DFT results

crystal	symmetry	case	functional	remark	result
monoclinic HfO2	-	Ba_Hf-Cu_i associate, charge +1, spin 1, about C1 symmetry, nucleus: O with 1 O at 2.04 Å and 4 Hf at 2.14 to 2.75 Å, 4.88 Å from the atom with the most spin	r2SCAN on HSE06 geometries	in a test radical the isotropic part was over 25% off the all-electron value	a_iso(¹⁷O) -53.1 MHz; electron–nuclear dipolar coupling constant T for ¹⁷O (A∥ = A_iso + 2T) -41.2 MHz
α-Al2O3	R-3c	La on Al's site next to interstitial H, charge 0, spin 1/2, about C1 symmetry, nucleus: O with 4 Al at 1.88 to 2.02 Å and 1 H at 2.00 Å, 2.0 Å from the atom with the most spin	HSE06	this charge is never the stable one	a_iso(¹⁷O) -45.8 MHz; electron–nuclear dipolar coupling constant T for ¹⁷O (A∥ = A_iso + 2T) -10.2 MHz; ¹⁷O CQ 2.15 MHz; quadrupolar asymmetry parameter ηQ 0.31; spin density integrated over the atom's Voronoi cell 0.056 electrons; s contribution to the site's PAW-sphere spin magnetisation 0.005 electrons